Calculated properties

Compound & Symmetry & Case & Theory & Remark & Result \\
\hline
Ta3Nb3C2B4 & P-3m1 & Cl substituting for C, 1 in 6 & r²SCAN & doubtful & substitution energy E_sub 0.8 eV \\
AlB2-type scandium diboride & - & - & LDA & - & density of states within about 0.4 eV of the Fermi energy 0.304 states/eV per atom \\
ScGa3O6 & P-3m1 & - & GGA-PBE & - & a-axis length 3.256 angstrom; c 12.02 angstrom \\
orthorhombic titanium(II) selenide & Pnma, no. 62 & (001) surface plane, 9.3 Å thick layer & GGA-PBEsol & - & density of states within about 0.2 eV of the Fermi energy 1.395 states/eV per atom \\
trigonal CSi₃ & P3m1, no. 156 & (112̄0) surface plane, 6.8 Å thick layer & LDA & - & electron affinity (EA) 4.6 eV \\
trigonal In₂GaAl₃N₆ & P3m1, no. 156 & - & HSEsol & - & calculated largest gap near EF 3.222 eV; calculated ε(lowest unoccupied) − ε(highest occupied) 3.222 eV \\
monoclinic Ti₂IrPtSi₄ & Pm, no. 6 & substitutional Hf impurity at the Ti site (Hf_{Ti}) (site 2 of 2), site fraction 1/8 & GGA-PBEsol & - & substitution energy E_sub 0.4 eV \\
monoclinic ZrSnS₂Se₂ & P2/m, no. 10 & two-dimensional (2D) nanosheet, 3 layers thick & r²SCAN+rVV10+SOC & - & E_vac − EF 6.4 eV \\